DFT results

With HSE06 on r2SCAN geometries, we obtain for an O atom (bonded to 2 In and 2 Zn; 2.58 Å from the defect) at an O vacancy holding one H (charge +1; as H on metal; the missing O was bonded to 1 In and 2 Zn; nearest metals Zn at 1.7 Å, Zn at 1.7 Å, Zn at 2.8 Å, In at 3.0 Å and In at 3.3 Å) in amorphous indium gallium zinc oxide with an atomic ratio of In:Ga:Zn = 1:1:4 (remark: such values missed their lab check; a learned potential made the glass; includes a lasting rearrangement of the glass) an oxygen-17 quadrupolar coupling C_Q of 2.23 MHz.